crystal  symmetry  case  functional  EA [eV]
intermetallic SrAgBi  P4/nmm, tetragonal  (001) face, 7.5 Å thick film  r²SCAN  2.32
cadmium mercury telluride (Cd2HgTe3)  Imm2, orthorhombic  (010) face, 13.8 Å thick film  MS-PBEl  4.12
NaTaOCl4  C2/m  sheet, 1 layer  LDA  5.22
Al4GaP3As2  Cm  (010) surface, 5.9 Å film  HSE  4.87